| Compound | Space group | Theory | Remark | Density of states N(E) averaged over approximately EF ± 0.2 eV [states/eV per atom] |
|---|---|---|---|---|
| RbLiCdF6 | #149 | HSE06 | doubtful: a missing or small moment may come from starting with too little spin, or none | 0.849 |